amorphous indium-zinc oxide (2:1 In:Zn), O atom (bonded to 1 In and 2 Zn at 1.92 to 2.08 Å), quenched structure 4, no defects / LAK on r2SCAN geometries (remark: such values missed their lab check; a learned potential made the glass) / quadrupole coupling C_Q of ¹⁷O: 3.89 MHz
amorphous In-Ga-Zn oxide (In:Ga:Zn = 1:4:1), O atom (bonded to 2 Ga and 1 Zn; 3.61 Å from the defect) at an O vacancy holding one H (charge +1; as H on metal; the missing O was bonded to 3 Ga and 1 Zn; nearest metals Ga at 1.8 Å, Ga at 2.0 Å, Ga at 2.4 Å, Zn at 2.6 Å and Ga at 3.6 Å) / LAK on r2SCAN geometries (remark: such values missed their lab check; a learned potential made the glass) / quadrupole coupling C_Q of ¹⁷O: -4.22 MHz
amorphous indium-zinc oxide (5:1 In:Zn), O atom (bonded to 3 In at 2.06 to 2.08 Å), quenched structure 6, no defects / r2SCAN with semicore states (remark: such values missed their lab check; a learned potential made the glass) / quadrupole coupling C_Q of ¹⁷O: 2.35 MHz
amorphous In-Ga oxide (In:Ga = 2:1), O atom (bonded to 2 In and 2 Ga; 3.65 Å from the defect) at interstitial H (charge -1; as a hydroxyl; nearest metals Ga at 2.3 Å, Ga at 2.4 Å, In at 2.6 Å, In at 2.8 Å and Ga at 3.0 Å) / LAK on r2SCAN geometries (remark: such values missed their lab check; a learned potential made the glass; it may ionize in a larger cell; metals trap two of the electrons, and in HSE06 such forms are almost never as stable as charge +1; includes a lasting rearrangement of the glass) / quadrupole coupling C_Q of ¹⁷O: -2.71 MHz
amorphous gallium-zinc oxide (1:2 Ga:Zn), O atom (bonded to 2 Ga and 2 Zn; 2.79 Å from the defect) at an O vacancy holding one H (charge +1; as H on metal; the missing O was bonded to 1 Ga and 2 Zn; nearest metals Ga at 1.7 Å, Zn at 2.0 Å, Zn at 2.1 Å, Ga at 3.0 Å and Zn at 3.4 Å) / HSE06 on r2SCAN geometries (remark: such values missed their lab check; a learned potential made the glass) / quadrupole coupling C_Q of ¹⁷O: 2.66 MHz
amorphous In-Ga-Zn oxide (In:Ga:Zn = 1:3:2), O atom (bonded to 1 In and 2 Ga; 2.91 Å from the defect) at an O vacancy with one H 3.9 Å away (charge -1; as H on metal; the missing O was bonded to 1 Ga and 3 Zn; the metals nearest to the vacant site are Ga at 1.6 Å, Zn at 1.6 Å, Ga at 2.0 Å, Ga at 3.2 Å and Ga at 3.3 Å) / r²SCAN (remark: such values missed their lab check; a learned potential made the glass; it may ionize in a larger cell; metals trap two of the electrons, and in HSE06 such forms are almost never as stable as charge +1; the sign means little, as η is near 1) / quadrupole coupling C_Q of ¹⁷O: 4.49 MHz / field-gradient asymmetry η: 0.97
amorphous In-Ga-Zn oxide (In:Ga:Zn = 10:1:1), O atom (bonded to 3 In; to 3 In and 1 Zn without the defect; 3.22 Å from the defect) at an O vacancy with one H 2.6 Å away (charge -1; as H on metal; the missing O was bonded to 3 In; the metals nearest to the vacant site are In at 1.9 Å, In at 2.2 Å, In at 2.3 Å, In at 2.9 Å and Zn at 3.2 Å) / HSE06 on r2SCAN geometries (remark: such values missed their lab check; a learned potential made the glass; it may ionize in a larger cell; metals trap two of the electrons, and in HSE06 such forms are almost never as stable as charge +1) / quadrupole coupling C_Q of ¹⁷O: 3.01 MHz
amorphous oxide with a metal composition of In:Ga:Zn = 3:2:1, O atom (bonded to 2 In and 1 Ga; 2.79 Å from the defect) at an O vacancy holding one H (charge -1; as H on metal; the missing O was bonded to 2 In and 1 Ga; nearest metals Ga at 1.9 Å, In at 2.3 Å, In at 2.3 Å, In at 3.3 Å and In at 3.5 Å) / HSE06 on r2SCAN geometries (remark: such values missed their lab check; a learned potential made the glass; it may ionize in a larger cell; metals trap two of the electrons, and in HSE06 such forms are almost never as stable as charge +1) / quadrupole coupling C_Q of ¹⁷O: 4.94 MHz
a-Ga2O3, O atom (bonded to 3 Ga; 3.83 Å from the defect) at an O vacancy holding two H (charge +2; as one H on metal and a hydroxyl; the missing O was bonded to 3 Ga; nearest metals Ga at 1.8 Å, Ga at 1.9 Å, Ga at 2.3 Å, Ga at 3.0 Å and Ga at 3.7 Å) / r²SCAN (remark: such values missed their lab check; a learned potential made the glass) / quadrupole coupling C_Q of ¹⁷O: 5.65 MHz / field-gradient asymmetry η: 0.46
amorphous indium-gallium oxide (1:2 In:Ga), O atom (bonded to 1 In and 2 Ga; 2.43 Å from the defect) at interstitial H (charge -1; as a hydroxyl; nearest metals Ga at 2.4 Å, Ga at 2.6 Å, In at 2.7 Å, Ga at 2.9 Å and In at 2.9 Å) / LAK on r2SCAN geometries (remark: such values missed their lab check; a learned potential made the glass; metals trap two of the electrons, and in HSE06 such forms are almost never as stable as charge +1; includes a lasting rearrangement of the glass) / quadrupole coupling C_Q of ¹⁷O: 4.02 MHz
amorphous In-Ga-Zn oxide (In:Ga:Zn = 2:1:3), O atom (bonded to 1 In and 2 Zn at 1.86 to 2.04 Å), defect-free, quenched sample 3 / r2SCAN with semicore states (remark: such values missed their lab check; a learned potential made the glass) / quadrupole coupling C_Q of ¹⁷O: 4.66 MHz
amorphous indium-zinc oxide (1:5 In:Zn), O atom (bonded to 2 In and 2 Zn; 2.86 Å from the defect) at interstitial H (charge +1; as a hydroxyl; nearest metals Zn at 2.3 Å, Zn at 2.4 Å, In at 2.5 Å, In at 2.7 Å and Zn at 2.9 Å) / HSE06 on r2SCAN geometries (remark: such values missed their lab check; a learned potential made the glass) / quadrupole coupling C_Q of ¹⁷O: 4.73 MHz